Computed values

Task: estimate the DFT-r2SCAN result for CaAs2O6 [P-31m, No. 162].
Answer: ΔHf -1.94 eV atom⁻¹

Q: What does DFT-r2SCAN give for Fe5Al4Si [P4/mmm, No. 123]?
A: The ΔHf is -0.23 eV atom⁻¹.

Task: estimate the DFT-r2SCAN result for Y2Th [R-3m, No. 166].
Answer: ΔHf 0.01 eV atom⁻¹

Task: estimate the vdW-DF-cx result for ordered Sn0.5Ge0.5Se [Pmc2_1, No. 26].
Answer: ΔHf -0.34 eV atom⁻¹

Q: What does DFT-r2SCAN give for Hf3Zn3N [Fd-3m]?
A: The ΔHf is -0.80 eV atom⁻¹.

Task: estimate the DFT-r2SCAN result for Sc5P2S4 [C2/m, No. 12].
Answer: ΔHf -1.97 eV atom⁻¹

Task: estimate the r²SCAN+rVV10 result for La5SnTe4 [I4/m, No. 87].
Answer: ΔHf -1.71 eV atom⁻¹

Q: What does DFT-r2SCAN give for Y7In3N2 [Cmmm]?
A: The ΔHf is -1.05 eV atom⁻¹.

Q: What does DFT-r2SCAN give for černýite (Cu2CdSnS4)?
A: The ΔHf is -0.53 eV atom⁻¹.

Q: What does B3LYP give for HgCd2Te3 [Cc, No. 9]?
A: The ΔHf is -0.48 eV atom⁻¹.

Task: estimate the r²SCAN+rVV10 result for Te4O9 [R-3, No. 148].
Answer: ΔHf -1.10 eV atom⁻¹

Q: What does r²SCAN+rVV10 give for K2AgTaTe4 [Fddd, No. 70]?
A: The ΔHf is -0.71 eV atom⁻¹.

Task: estimate the DFT-r2SCAN result for Ag2HgSnTe4 [I-42m, No. 121].
Answer: ΔHf -0.18 eV atom⁻¹

Q: What does r²SCAN+rVV10 give for Ag2Te2S [C2/m]?
A: The ΔHf is 0.01 eV atom⁻¹.

Q: What does DFT-PBEsol give for Sc4NiPt2 [I4/mmm, No. 139]?
A: The ΔHf is -0.82 eV atom⁻¹.

Q: What does HSEsol give for ordered Mg0.8Cd0.2Te [I-4, No. 82]?
A: The ΔHf is -0.92 eV atom⁻¹.